Calculated properties

Crystal; Space group; Functional; Result
CrNb2O6; C2/c, #15; r2SCAN; mean Cr spin magnetic moment including the spin polarization it induces 3.95 μB
Cu2As2O7; C2/m; r²SCAN+U; mean Cu spin magnetic moment including the spin polarization it induces 1 μB